Computed values

Task: estimate the PBEsol result for Zr2Ga in I4/mcm.
Answer: density of states within about 0.4 eV of the Fermi energy 1.062 states/eV per atom, Hill shear modulus 56.19 GPa, VRH-averaged elastic modulus E 144.9 GPa, C11 163.6 GPa, C12 89.45 GPa and C13 89.19 GPa

Task: estimate the r²SCAN result for a neutral Pd-site vacancy (VPd) (site 1 of 2) in Pd2SnTe3Se3 in Cm (27-site supercell).
Answer: density of states within about 0.4 eV of the Fermi energy 0.449 states/eV per atom

Task: estimate the HSE06 result for Co at the Al position (CoAl) in AlB2 (aluminum diboride) in P6/mmm (site fraction 1/18).
Answer: spin polarization near EF -5.18 % and largest local spin magnetic moment μ_spin 1.938 μ_B

Q: What does HSE06 give for Ti2MoPd in P4/mmm?
A: The density of states within about 0.4 eV of the Fermi energy is 0.495 states/eV per atom.

Q: What does PBEsol give for La7Ir3 in P6_3mc?
A: The density of states within about 0.4 eV of the Fermi energy is 1.045 states/eV per atom.

Q: What does PET-OMAD-S (machine-learned potential) give for Bi substituting for Si (4-fold site) in SnSi3CGe3 in Amm2 (1 in 12)?
A: The substitution energy is -0.29 eV.

Task: estimate the LDA result for a sheet of MgPt3O8 in R-3m (2 layers).
Answer: electron work function 7.48 eV

Q: What does HSE06 give for the (001) surface plane of SrMnZrN3 in P2_1/m (14.6 Å thick layer)?
A: The computed bandgap energy is 0.00 eV.